With r2SCAN+rVV10, we obtain for rutile-phase TiO₂ containing 1 Pb and 2 Ta in place of Ti atoms per 16 formula units (space group P1, fully optimized lattice, most stable atomic arrangement found) (remark: not checked against measurements; the rutile cell can't hold a distortion that may lower it) an effective coordination number of Ta of 5.9, a largest displacement of Ta from its ideal site of 0.09 Å, a mean bond length of Pb of 2.312 Å, a shortest bond of Pb of 2.273 Å, an effective coordination number of Pb of 6 and a largest displacement of Pb from its ideal site of 0.17 Å.

With r2SCAN+rVV10, we obtain for tetragonal (P42/nmc) Hf0.5Zr0.5O2 with Mg on 3.12% of the cation sites and Ta on 6.25% of the cation sites (stress-free, one quasi-random Zr15Hf14Ta2MgO64 cell) (remark: the tetragonal cell is distorted, and is tetragonal only on average) an effective coordination number of Ta of 5.6, a mean bond length of Ta of 1.991 Å, an effective coordination number of Hf of 6.6, a mean bond length of Hf of 2.131 Å, an effective coordination number of Zr of 6.6 and a mean bond length of Zr of 2.147 Å.

With r2SCAN+rVV10, we obtain for polar orthorhombic (Pca21) Hf₀.₅Zr₀.₅O₂ with La on 6.25% of the cation sites and Ta on 6.25% of the cation sites ((001) film, +2% biaxial strain, one Hf₁₄Zr₁₄La₂Ta₂O₆₄ SQS) an effective coordination number of Ta of 6.1, a mean bond length of Ta of 2.038 Å, an effective coordination number of O of 3.2 and a mean bond length of O of 2.145 Å.